Computed values

La_Co at the CoSi2(001)/Si0.5Ge0.5(001) interface (1.62·10¹⁴ at./cm²) was studied in HSE06 (remark: another sort of site lies lower; a lone dopant may differ; an idealized interface; the same calculation in r2SCAN failed its lab check), where its shift of the electron barrier (doped less clean) equals -0.12 eV.